Q: What does HISS give for Ge1 Mo2 in #139?
A: The density of states within about 0.2 eV of the Fermi level is 0.455 states/eV per atom and the mean Fermi velocity is 6.090 10⁵ m/s.

Task: estimate the HSE result for Ir1 Si2 Ti1 in #31.
Answer: density of states within about 0.2 eV of the Fermi level 0.351 states/eV per atom

Q: What does WC give for VWCu2 in Cmmm (on the lattice of VWIr2)?
A: The density of states within about 0.2 eV of the Fermi level is 1.114 states/eV per atom and the mean Fermi velocity is 2.707 10⁵ m/s.

Task: estimate the r²SCAN result for Cu5 Ta1 in #189.
Answer: density of states within about 0.2 eV of the Fermi level 0.398 states/eV per atom, Drude plasma energy (mean over directions) 4.321 eV, Drude plasma energy (in the basal plane) 4.584 eV, Drude plasma energy (along c) 3.741 eV, resistivity times mean free path, ρλ (mean over directions) 13.96 10⁻¹⁶ Ω m² and resistivity times mean free path, ρλ (in the basal plane) 12.08 10⁻¹⁶ Ω m²

Q: What does optB88-vdW give for In2 S1 Sn1 Te2 in #156?
A: The density of states within about 0.2 eV of the Fermi level is 0.298 states/eV per atom.

Q: What does r²SCAN give for Ba2CuO3 in Immm (-1% uniaxial strain along [001])?
A: The density of states within about 0.2 eV of the Fermi level is 0.113 states/eV per atom, the energy relative to the unstrained cell is 0.669 meV/atom and the uniaxial stress, positive in tension is -1.300 GPa.

Q: What does mBEEF give for WC-type HfS in P-6m2 (+1.2% biaxial strain in the (11-20) plane)?
A: The density of states within about 0.2 eV of the Fermi level is 0.061 states/eV per atom, the energy relative to the unstrained cell is 4.189 meV/atom and the mean in-plane stress, positive in tension is 3.530 GPa.

Task: estimate the GGA-PBEsol result for Ag2 Ca1 Zn2 in #139.
Answer: density of states within about 0.2 eV of the Fermi level 0.442 states/eV per atom, shear modulus (Hill average) 18.65 GPa, Young's modulus (Hill average) 51.24 GPa, elastic constant C11 73.74 GPa, elastic constant C12 57.08 GPa and elastic constant C13 65.74 GPa

Task: estimate the HSEsol result for Mo2 Ru3 Ti1 in #123.
Answer: density of states within about 0.2 eV of the Fermi level 0.685 states/eV per atom

Task: estimate the GGA-PBEsol result for In1 Pb1 Sb2 in #166.
Answer: density of states within about 0.2 eV of the Fermi level 0.567 states/eV per atom, mean Fermi velocity 9.264 10⁵ m/s, shear modulus (Hill average) 19.31 GPa, Young's modulus (Hill average) 51.77 GPa, elastic constant C11 80.18 GPa and elastic constant C12 33.94 GPa

Q: What does vdW-DF2 give for Fe1 Ni6 Sb1 in #65?
A: The density of states within about 0.2 eV of the Fermi level is 1.112 states/eV per atom, the spin polarisation near the Fermi level is -37.23 % and the largest spin moment on one atom is 2.884 μB.

Task: estimate the LDA (VWN) result for LiPdH in P4/mmm.
Answer: density of states within about 0.2 eV of the Fermi level 0.146 states/eV per atom

Task: estimate the SOGGA result for N2 Zr3 in #166.
Answer: density of states within about 0.2 eV of the Fermi level 0.554 states/eV per atom

Task: estimate the LDA (VWN) result for SrTl2Sb2 in R-3m.
Answer: density of states within about 0.2 eV of the Fermi level 0.171 states/eV per atom

Task: estimate the r²SCAN result for SrCo2Pb2 in I4/mmm (on the lattice of SrCo2Sn2).
Answer: density of states within about 0.2 eV of the Fermi level 0.552 states/eV per atom

Task: estimate the rSCAN result for Ge1 Nb1 Pd1 in #194.
Answer: density of states within about 0.2 eV of the Fermi level 0.553 states/eV per atom